Task: estimate the vdW-DF2 result for SiH3(NiPr2) adsorbed on Mo(110), with half a layer of O in threefold hollows (2×1) (coverage 0.89 per nm², intact) (remark: not checked against measurements; at best metastable, as a reacted form is lower in r2SCAN+rVV10).
Answer: E_slab+ads − E_slab − E_ads,free -0.82 eV

Task: estimate the vdW-DF2 result for NbCl₅ adsorbed on Ru(0001)-(2×2)-O with 0.25 ML O in hcp hollows (associative (non-dissociative) adsorption at 0.99 nm⁻²) (remark: not checked against measurements).
Answer: E_slab+ads − E_slab − E_ads,free -1.92 eV

Task: estimate the RPA@PBEsol//r2SCAN+rVV10 result for RuCp2 adsorbed on bare cubic TaN(100), distorted (associative (non-dissociative) adsorption at 0.65 nm⁻²) (remark: not checked against measurements; the thin slab distorts; the surface is metastable, as it has a lower form).
Answer: E_slab+ads − E_slab − E_ads,free -0.66 eV

Task: estimate the RPBE-D3//r2SCAN+rVV10 result for MeSO3H adsorbed on amorphous SiO2 with 4.1 Si-CH3 per nm² (associative (non-dissociative) adsorption at 0.69 nm⁻²) (remark: not checked against measurements; one small patch, and a learned potential made the glass).
Answer: E_slab+ads − E_slab − E_ads,free -0.72 eV

Q: What does RPBE-D3//r2SCAN+rVV10 give for AlCl₃* on m-HfO₂(001) fluorinated with 7.6 bridging F per nm² (associative (non-dissociative) adsorption at 0.95 nm⁻²) (remark: not checked against measurements; one of several forms of this termination; counts from the monomer, though the vapour can be largely dimers; the surface is metastable, as it has a lower form)?
A: The E_slab+ads − E_slab − E_ads,free is -1.72 eV.

Task: estimate the vdW-DF2 result for ruthenocene on a clean copper (111) surface (associative (non-dissociative) adsorption at 1.14 nm⁻²) (remark: the same calculation in r2SCAN+rVV10 missed its lab check).
Answer: E_slab+ads − E_slab − E_ads,free -0.45 eV

Q: What does RPBE-D3//r2SCAN+rVV10 give for SiH₄* on m-ZrO₂(001) fluorinated with 7.5 bridging F per nm² (associative (non-dissociative) adsorption at 0.93 nm⁻²) (remark: not checked against measurements)?
A: The E_slab+ads − E_slab − E_ads,free is -0.33 eV.

Q: What does rev-vdW-DF2 give for AlH(CH3)F adsorbed on Al/Ir-terminated IrAl(110) (remark: this method missed its lab check; a bond is so stretched that an adsorbate may be little more than its pieces)?
A: The chemisorption or physisorption energy (negative if bound) is -3.16 eV and the formation energy w.r.t. Al(s) + CH₄(g) + HF(g) + H₂(g) is -3.44 eV.

Q: What does RPBE-D3//r2SCAN+rVV10 give for NH2 adsorbed on Si(100)-(2×1), with one Cl on each dimer atom (coverage 0.85 per nm², intact) (remark: not checked against measurements; at best metastable, as a reacted form is lower in r2SCAN+rVV10; a bond of the surface opens)?
A: The E_slab+ads − E_slab − E_ads,free is -1.54 eV.

Q: What does vdW-DF2 give for SiH₄ on H-covered Co(0001) (θ_H = 1 ML, fcc hollows) (associative (non-dissociative) adsorption at 1.19 nm⁻²) (remark: not checked against measurements)?
A: The E_slab+ads − E_slab − E_ads,free is -0.19 eV.

Task: estimate the ωB97M-V//r2SCAN+rVV10 result for PH₃ on am-Al₂O₃ with a surface OH concentration of 7.2×10¹⁴ cm⁻² (associative (non-dissociative) adsorption at 0.90 nm⁻²) (remark: not checked against measurements; one small patch, and a learned potential made the glass; the surface is metastable, as it has a lower form).
Answer: E_slab+ads − E_slab − E_ads,free -0.49 eV

Q: What does r2SCAN+rVV10//rev-vdW-DF2 give for BH₃/Ni(111) (remark: the same calculation in rev-vdW-DF2 missed its lab check)?
A: The chemisorption or physisorption energy (negative if bound) is -2.55 eV.

Q: What does rev-vdW-DF2//r2SCAN+rVV10 give for Ru(EtCp)2 adsorbed on β-Si3N4(0001) with 6.0 OH and 6.0 NH per nm² (coverage 0.67 per nm², intact) (remark: not checked against measurements; the surface is metastable, as it has a lower form)?
A: The E_slab+ads − E_slab − E_ads,free is -0.73 eV.

Task: estimate the rev-vdW-DF2 result for XeF₂ on O-capped TiN(111), one full O layer on the next layer's N sites (associative (non-dissociative) adsorption at 1.08 nm⁻²) (remark: not checked against measurements; an idealized termination; at best metastable, as a reacted form is lower in r2SCAN+rVV10).
Answer: E_slab+ads − E_slab − E_ads,free -0.23 eV

Q: What does rev-vdW-DF2 give for SO₂ on the bare NiAl(110) surface (associative (non-dissociative) adsorption at 1.08 nm⁻²) (remark: the same calculation in r2SCAN+rVV10 missed its lab check)?
A: The E_slab+ads − E_slab − E_ads,free is -2.23 eV.

Task: estimate the ωB97M-V//r2SCAN+rVV10 result for GaEt3 adsorbed on bare bixbyite Y2O3(111) (coverage 0.52 per nm², intact) (remark: not checked against measurements).
Answer: E_slab+ads − E_slab − E_ads,free -2.55 eV